Calculated properties

| Formula | Space group | Case | Method | Remark | Result |
|---|---|---|---|---|---|
| amorphous Si₃N₄ with surface densities of 4.3 NH₂ and 4.3 NH per nm² | - | HfCl4 adsorbed, 1.16 nm² surface unit cell | rev-vdW-DF2//r²SCAN+rVV10 | not checked against measurements; one patch of a glass that a learned potential made; the slab has a lower form | energy change on adsorption of the intact molecule (negative if bound) -1.84 eV |
| reduced-density amorphous InGaZnO₄ (ρ = 5.53 g cm⁻³) | - | O vacancy holding one H (charge 0; as H on metal; the missing O was bonded to 1 In and 2 Zn; nearest metals Zn at 1.3 Å, Zn at 2.1 Å, In at 2.1 Å, Ga at 3.1 Å and Zn at 3.7 Å) | hybrid DFT (HSE06) | not checked against measurements; a learned potential made the glass; it may ionize in a larger cell | energy measured from the midpoint of the two neighbouring charge states' energies (never thermodynamically stable if positive) 0.99 eV |
| a-InGaZnO (In:Ga:Zn = 1:3:6) | - | Ga atom (with a share of the trapped electrons; neighbours O at 1.97, 1.97 and 1.98 Å; H at 1.88 Å; nearest metal Zn at 2.37 Å; 1.82 Å from the defect) at an O vacancy holding one H (charge -1; as H on metal; the missing O was bonded to 2 Ga and 1 Zn; nearest metals Ga at 1.8 Å, Zn at 2.0 Å, Ga at 2.4 Å, Zn at 2.5 Å and Zn at 3.1 Å) | DFT (r2SCAN) | such values missed their lab check; a learned potential made the glass; it may ionize in a larger cell; metals trap two of the electrons, and in HSE06 such forms are almost never as stable as charge +1 | ⁷¹Ga NMR quadrupolar coupling parameter C_Q -19.0 MHz; asymmetry parameter η of the electric field gradient tensor 0.19 |
| CHOH adsorbed on Mo(110) with a precoverage of 2.7 CH₂CHCH₂ nm⁻² | - | 1.12 nm² surface supercell | RPBE//rev-vdW-DF2 | the same calculation in rev-vdW-DF2 missed its lab check on clean surfaces; an adsorbed state may be short-lived | E_f [CH₄(g)/H₂O(g)/H₂(g) reference] 1.98 eV; ΔE_ads relative to the clean surface (positive = weaker adsorption) 0.23 eV |
| a-InGaZnO (In:Ga:Zn = 5:1:3) | - | mean spectrum of 32 random O atoms, free of defects, 1 eV spectral broadening, measured ZnO peak used as the energy calibration standard | r²SCAN with half a core hole | such values missed their lab check; a learned potential made the glass | oxygen K-edge photoabsorption onset (defined by σ reaching 0.25 Mb) 531.54 eV; intensity-weighted mean energy of the O K-edge absorption (528–548 eV) 538.59 eV; oxygen K-edge absorption peak energy (1st of 2 peaks) 534.0 eV; absorption peak position E_peak at the O K edge (peak 2 of 2) 537.2 eV |
| a-InGaZnO (In:Ga:Zn = 4:2:3) | - | O atom (of a hydroxyl; neighbours Zn at 2.02 Å (which has 4 O), Zn at 2.05 Å (4 O), In at 2.30 Å (6 O); H at 0.993 Å; 0.99 Å from the defect) at interstitial H (charge +1; as a hydroxyl; nearest metals Zn at 2.3 Å, Zn at 2.4 Å, In at 2.7 Å, In at 2.8 Å and Ga at 2.9 Å), spectral broadening 1 eV, measured ZnO peak used as the energy calibration standard | r²SCAN with half a core hole | not checked against measurements; a learned potential made the glass; the structure isn't a minimum in HSE06; includes a lasting rearrangement of the glass | O K-edge σ_abs at peak 1 of 3 0.99 Mb; O K-edge XAS intensity at the top of peak 2 of 3 (as a cross section) 1.07 Mb; σ_abs at the 3rd of 3 O K-edge peaks 1.29 Mb |
| a-InGaZnO (In:Ga:Zn = 3:1:1) | - | In atom (bonded to 5 O; to 6 O without the defect; 2.63 Å from the defect) at an O vacancy (charge 0; the missing O was bonded to 3 In and 1 Ga; nearest metals In at 1.7 Å, Ga at 1.7 Å, In at 2.6 Å, In at 2.8 Å and In at 3.5 Å) | LAK on r²SCAN geometries | such values missed their lab check, which had only other elements; a learned potential made the glass | ¹¹⁵In nuclear quadrupole coupling constant (C_Q) -275 MHz |
| reaction Ta(NH2)Cp(CO)* → TaCp(CO)* + NH2* on N-terminated ε-TaN(10-11) | - | - | rev-vdW-DF2 | this method puts whole depositions too far uphill | reaction energy at infinite separation of the adsorbed species -0.66 eV |
| a-InGaZnO (In:Ga:Zn = 1:3:2) | - | O atom (bonded to 2 Ga and 2 Zn; 2.76 Å from the defect) at an O vacancy holding one H (charge +1; as H on metal; the missing O was bonded to 1 In and 2 Ga; nearest metals Ga at 1.8 Å, In at 2.1 Å, Ga at 2.8 Å, Ga at 3.2 Å and Ga at 3.2 Å) | DFT (r2SCAN) | not checked against measurements; a learned potential made the glass; without the cell's charged background, about 0.2 eV higher per unit of positive charge; with the core hole its sign may differ | initial-state O 1s core-level binding energy shift relative to the O average in the defect-free film 0.57 eV; O 1s BE shift (initial state only, same atom, defective minus pristine) -0.01 eV |
| C_Cu defect 1.0 Å beneath the Al-terminated (001) surface of θ-CuAl₂ | - | off-site relaxation of C | rev-vdW-DF2 | this method missed its lab check on pure metals | ΔE for host + CH₄(g) → host with C in place of one Cu + 2 H₂(g) + Cu(s) 2.48 eV; segregation energy ΔE_seg referenced to a like site 3.5 Å beneath the surface (negative values favour this site) -0.94 eV |
| Al(CH₃O)I₂ adspecies on the Al termination of Al₃Ta(110) | - | - | RPBE//rev-vdW-DF2 | the same calculation in rev-vdW-DF2 missed its lab check | ΔE_ads (negative for stable adsorption) -1.94 eV; formation energy E_f with respect to solid aluminum and gaseous CH₄, H₂O, HI and H₂ -3.09 eV |
| the reaction MoOCl2* → MoOCl* + Cl* on Si-terminated Mo3Si(110) | - | - | harmonic transition-state theory on RPBE//rev-vdW-DF2 | the saddle is mainly another motion than the bond's breaking | log10 k_fwd (s⁻¹) at 200 °C 10.6; log10 k_fwd (s⁻¹) at 300 °C 11.0; log10 k_fwd (s⁻¹) at 400 °C 11.2; log10 of the site-normalized backward rate constant in s⁻¹ at unit coverages, 300 °C 8.5 |
| interstitial molecular O₂ in amorphous In-Ga-Zn-O with In:Ga:Zn of 3:2:1 | - | adjacent to a void, where the 0 charge state is a spin-triplet O₂ molecule with one O coordinated to Zn at 2.36 Å and the other to no cation | HSE06 (relaxed in HSE06) | a learned potential made the glass; not checked against measurements, and a related check on crystals missed; one site in one model | trap depth Ec − Et (0/2−) 0.59 eV; trap depth Ec − Et (0/−) 0.61 eV; trap depth Ec − Et (−/2−) 0.56 eV |
| amorphous indium zinc oxide with an atomic In:Zn ratio of 1:2 | - | O atom (neighbours Zn at 2.01 Å (which has 4 O), Zn at 2.03 Å (5 O), In at 2.05 Å (4 O), In at 2.25 Å (4 O); 2.44 Å from the defect) at an O vacancy (charge 0; the missing O was bonded to 4 In; nearest metals In at 1.7 Å, In at 1.8 Å, In at 2.5 Å, Zn at 2.9 Å and In at 2.9 Å) | DFT (r2SCAN) | not checked against measurements; a learned potential made the glass; includes a lasting rearrangement of the glass; with the core hole its sign may differ | initial-state O 1s core-level binding energy shift relative to the O average in the defect-free film 0.30 eV; O 1s BE shift (initial state only, same atom, defective minus pristine) 0.56 eV |
| gaseous GaCl2Br | - | name: bromodichlorogallium | ωB97M-V without VV10//ωB97X-D3(BJ) | not checked against measurements | electronic contribution to the mean static polarizability 11.4 Å^3 |
| diamond cubic Si | Fd-3m | interstitial K, in the lowest form on its migration path | hybrid DFT (HSE06) | the same calculation in r2SCAN missed its lab check | triply degenerate eigenvalue of the elastic dipole tensor (q = +1, EF = Ev, > 0 for dilatation of the crystal) 16.1 eV |
| clean m-HfO₂(-111) | - | surface Hf atom (bonded to 6 O, and to S of the adsorbate; 1.1 Å below the adsorbate-free surface's top heavy atom) beside intact adsorbed H2S, surface concentration Γ = 0.76 nm⁻² | HSE06 ΔSCF on r²SCAN+rVV10 geometries | its lab check passed, but had no case like this; at best metastable, as a reacted form is lower; less sure for a transition metal in a compound | Hf 4f7/2 binding energy shift relative to the substrate peak 0.25 eV |
| (0001)-oriented α-Al₂O₃ with a hydroxylated surface, 15.3 bridge-bonded OH per nm² | - | reaction O-H* + HfCl4 → O-HfCl3* + HCl (first ligand exchange), surface cell area 1.37 nm² | transition-state theory on HSE06-D3(BJ)//r²SCAN+rVV10 | r2SCAN+rVV10 missed its lab check on barriers | log10 of the surface reaction rate constant in s⁻¹, starting from the adsorbed state, at 100 °C -0.6; log10 of the surface reaction rate constant in s⁻¹, starting from the adsorbed state, at 200 °C 2.3; log10 of the surface reaction rate constant in s⁻¹, starting from the adsorbed state, at 300 °C 4.2; log10 of the surface reaction rate constant in s⁻¹, starting from the adsorbed state, at 400 °C 5.6 |
| clean Cu(111) | - | inhibitor layer of imidazole (bound by imidazole → C3H3N2* + ½ H2), supercell area 1.48 nm², surface density 0.7 molecules per nm² | r²SCAN+rVV10 | - | vacuum level relative to the Fermi level, E_vac − EF 4.08 eV |
| O in place of one Ti atom 4.2 Å below the TiN(100) surface | - | off-site relaxation of O | r²SCAN+rVV10 on rescaled rev-vdW-DF2 geometries | the same calculation in rev-vdW-DF2 missed its lab check on pure metals; run without spin, though it may be magnetic | substitution energy of O for Ti (O referenced to gas-phase H₂O minus H₂, Ti to solid Ti) 6.48 eV |
| P21/c Hf₀.₅Zr₀.₅O₂ co-doped with 12.5% Gd and 6.25% Ge on the cation sublattice, charge-compensated by vacancies on 3.12% of O sites | - | fully relaxed, single Hf₁₃Zr₁₃Gd₄Ge₂O₆₂ SQS | DFT (PBEsol) | the cell is held, and may deform if free | average clamped static dielectric constant 19.0; smallest principal component of the clamped static dielectric tensor 16.1; middle principal static relative permittivity at fixed strain 19.7; ε_max^S (static, largest principal value) 21.1 |
| a shorted capacitor of polar (Pca21) Hf0.5Zr0.5O2 (001) between Zr-ended ZrN(111) electrodes | - | 8 cation planes thick, ordered alloy, rock-salt ZrN strained to fit the film, abrupt single-domain model, polarization counted from cubic fluorite | PBEsol on r²SCAN+rVV10 geometries | not checked against measurements; the electrode is strained by up to 6.7%; a band edge is near the Fermi level in r2SCAN+rVV10, so carriers may spill into the film | out-of-plane electric field in the film (negative when opposite to the polarization) -3.1 MV/cm |
| Br⁻ formation from gaseous FeBr₂(CO)₄ by electron-induced ion-pair dissociation, leaving FeBr(CO)₄⁺ | - | - | ωB97M-V//ωB97X-D3(BJ) | not checked against measurements; a ground state's spin is unsure | Eth (thermochemical, 0 K) 6.90 eV |
| WSi2 | I4/mmm | free-standing 0.95 nm diameter [110] nanowire, 24 atoms per repeat, as W8Si16 | DFT (r2SCAN) | partly reconstructed from the ideal cut | average change in bond distances from the unrelaxed bulk cut to the optimized geometry -0.4 %; maximum wire width measured from nucleus to nucleus 8.5 Å |
| Rh(111) with 9.1×10¹⁴ cm⁻² F adsorbed on the terrace | - | etch step *RhF + *F → RhF2(g) (the Rh is an adatom, and takes F from the terrace), surface unit cell of 0.99 nm² | rev-vdW-DF2//r²SCAN+rVV10 | not checked against measurements; another form of the site takes a further ligand with no barrier; its electronic state is in doubt; r2SCAN+rVV10's magnetism here may be an artefact | energy barrier 0.01 eV; transition-state energy relative to the adsorbed products 0.96 eV |
| 180°-twisted SnSe₂ bilayer with AbC AcB stacking | - | in-plane lattice strained -4% along both axes, site letters run upward, cations lowercase and anions uppercase | r²SCAN+rVV10 | not checked against measurements | VBM with respect to the top-side vacuum level (at 0.20 of the way from Γ to M) -5.841 eV; wavefunction weight on layer 1 from the bottom at the valence band edge Ev 57 %; wavefunction weight on layer 2 from the bottom at the valence band edge Ev 43 %; conduction band minimum at M relative to the top vacuum level -5.096 eV; proportion of the conduction-band-edge state localised in layer 1 from the bottom 40 %; proportion of the conduction-band-edge state localised in layer 2 from the bottom 60 % |
| orthorhombic titanium disilicide | Cmcm, no. 63 | Oᵢ diffusion | RPBE on rescaled r²SCAN geometries | not checked against measurements; reaching this path from the most stable site may cost more | diffusion barrier along [001] without ZPE correction 0.59 eV; activation energy for migration parallel to [001] including r2SCAN zero-point energy 0.57 eV |
| AlMe2(OiPr) adsorbed on Ru(0001), with a full layer of H in fcc hollows | - | coverage 0.99 per nm², reacted: split into AlC4H10O (on Ru) and CH4 (with H from the surface, unbound), 1 Al-C bond opened | vdW-DF2 | not checked against measurements; counts from the monomer, though the vapour can be largely dimers; other products may be lower | energy of reactive adsorption from the gas phase, negative for exothermic adsorption -1.50 eV |
| gas-phase dissociative ionization e⁻ + InH2(NEtMe) → InH2 + NEtMe⁺ (rearranged) + 2 e⁻ | - | - | CCSD(T)//ωB97X-D3(BJ) | not checked against measurements | Eth (thermochemical, 0 K) 8.02 eV |
| gaseous WO2Br2 | - | name: dibromodioxotungsten | B2GP-PLYP-D3(BJ)//ωB97X-D3(BJ) | not checked against measurements; spin-contaminated | vertical ionization energy 11.78 eV |
| an extra Cu atom in amorphous La2Si2O7 | - | charge -1, Fermi level at mid-gap, mean over cells' lowest sites | HSE06 on r²SCAN geometries | not checked against measurements; a learned potential made the glass | solution energy (atomic Cu reference) 0.24 eV |
| a-SiO₂/(001) β-Ga₂O₃ heterostructure | - | Si atom (bonded to 4 O at 1.60 to 1.68 Å; 0.4 Å into the amorphous SiO2 from the interface) in a stack | hybrid DFT (HSE06) | one small model of the interface | ground-state IAO charge of Si 1.79 e |